First-principles data

Within OFR2, VPt3Zn2 in No. 123 ((001) plane strained biaxially by +1.6%) is found to have a DOS near E_F (about ±0.2 eV) of 0.552 states/eV per atom.

Y3Co2Sn4 in No. 174 was studied in PET-OMat-S (machine-learned potential), where its bulk modulus B_0 equals 82 GPa.

Within LDA, Rb3AlF6 in No. 87 (remark: doubtful: it includes the strain energy of another functional's geometry) is found to have a ΔE_f of -3.34 eV per atom.

CSi5 in No. 164 was studied in r²SCAN, where its mass density equals 2.362 g/cm^3, its average distance from each atom to its closest neighbor equals 2.163 Å, its a-axis length equals 3.728 Å, its c equals 17.81 Å and its mean bond length between the C site and its 4 nearest neighbours equals 2.119 Å.

BiVO4 in No. 63 was studied in optPBE-vdW, where its ΔE_f equals -2.14 eV per atom.

Within r2SCAN+rVV10, Sc4CoPd2Zn in No. 166 is found to have a ΔE_f of -0.61 eV per atom.

V3Te2Se4 in No. 8 was studied in PBEsol+DMFT, where its calculated band-gap energy equals 0.00 eV.

Within r²SCAN, CdIn2SiO6 in No. 146 is found to have an a-axis length of 5.412 Å, a c of 26.47 Å, a mass density of 6.917 g/cm^3, an average distance from each atom to its closest neighbor of 1.911 Å, a shortest center-to-vertex distance in the In coordination polyhedron of 2.084 Å and a maximum distance from In to its first-shell neighbors of 2.337 Å.

Within LDA, GaAlPAs in Pmm2 (at 6 GPa) is found to have an average volume per atom of 20.0 Å^3/atom.

Within LDA, ZnSe in No. 136 (+1.5% (100) biaxial strain, out-of-plane dimension fixed) is found to have a CBM effective mass of 0.09 m0. In the lab, unstrained ZnSe (phase not stated) shows an electron mass of 0.16 m_e (4.2 K, photoluminescence).

Hg3Zn4Te7 in No. 160 (R3m-ordered, unlike-pair fraction 43%) was studied in Stillinger-Weber (force field), where its bulk modulus B_0 equals 49 GPa.

Na2MnF6 in No. 162 (collinear AFM, moments changing sign from one (10-10) plane to the next) was studied in r2SCAN+rVV10, where its average volume per atom equals 12.0 Å^3/atom.

Within GGA-PBEsol, TaTiV2Pd12 in No. 139 is found to have a mass density of 11.53 g/cm^3, an average distance from each atom to its closest neighbor of 2.729 Å, an a-axis length of 5.472 Å, a c of 15.47 Å and a mean bond length between the Ta site and its 12 nearest neighbours of 2.734 Å.

Within r²SCAN, ordered Sr0.5Ca0.5CuF4 in No. 97 (at the lattice parameters of SrCaAg2F8) is found to have a net magnetic moment μ of 0.17 μ_B/atom.

ScAgSe2 in No. 156 (at the lattice parameters of ScAgS2) was studied in DD-RSH-CAM+SOC, where its calculated min. direct gap equals 2.412 eV.

ordered In0.8Ga0.2N in No. 82 was studied in r2SCAN+D4, where its average volume per atom equals 14.5 Å^3/atom.

RuAg2O2F4 in No. 12 ((010) plane strained biaxially by -1%) was studied in BLYP, where its calculated min. direct gap equals 0.838 eV.

Within HSE06+BSE, scheelite-type BaMoO4 in I41/a is found to have an E_B of the lowest-lying direct exciton of 2.053 eV, an excitation energy of the lowest-lying bright excitonic state of 3.976 eV and a n_BSE(589 nm) of 1.939.

LaPt4CuGa2 in C2/m (+1.5% biaxial strain in the (001) plane) was studied in SevenNet-l3i5 (machine-learned potential), where its average volume per atom equals 17.8 Å^3/atom.

Within r2SCAN+D3(BJ), ZrPtSe3Te in No. 8 is found to have a calculated band-gap energy of 0.00 eV.

Ba3Sc4O9 in R-3 (-3% biaxial strain in the (0001) plane) was studied in LMBJ, where its calculated band-gap energy equals 5.02 eV.

Ru6In5Sn in No. 65 ((001) plane strained biaxially by -1%) was studied in MACE-MPA-0 (machine-learned potential), where its average volume per atom equals 16.8 Å^3/atom.

Zn2InSb2 in No. 139 was studied in r2SCAN-L, where its DOS near E_F (about ±0.2 eV) equals 0.323 states/eV per atom.

Within SOGGA, L10 CoPt in P4/mmm (spins 120° spiral) is found to have a calculated band-gap energy of 0.00 eV. Experimentally, CoPt (phase not stated) has a band gap of 0 eV (metallic, no gap).